Computed values

crystal  symmetry  system  functional  EA [eV]
Cd$_3$HgS$_3$Se  Cm  (010)-oriented surface, film thickness 8.4 Å  LDA  4.40